Mn(C2H8N2)(OH)(H2O)2⁺ (aq), distorted trigonal bipyramidal, sextet, ligand bound by 2 amine N; ligand, in any protonation state: ethylenediamine / ωB97M-V/SMD//B3LYP-D4 with no outer waters / lowest Wiberg bond order from Mn to the ligand's amine N: 0.19 / max WBI(Mn–N_amine) to the ligand: 0.20 / bond order between manganese and coordinated OH⁻ from Wiberg analysis: 0.36 / lowest Mn–OH2 Wiberg bond index: 0.13 / highest Wiberg bond index (WBI) between Mn and a coordinated water molecule: 0.14